Crystal & Space group & System & Functional & Remark & Result \\
\hline
titanium telluride (TiTe) & Pnma & (100) surface, 10.1 Å thick film & HSE06 & doubtful: it includes the strain energy of another functional's geometry & surface energy 1.49 J/m2 \\
Ir3Co4 & P-1 & (010) surface, 10.4 Å film & HSE06 & doubtful & work function 4.74 eV \\
calcium tin telluride (CaSn2Te3) & P-3m1 & (11-20) surface, 11.1 Å thick film & SOGGA & - & electron affinity 3.78 eV \\
B2K2Se7 & P-1 & neutral Se-on-B antisite defect, 44-atom supercell, elemental reference states & r²SCAN & - & formation energy 2.47 eV \\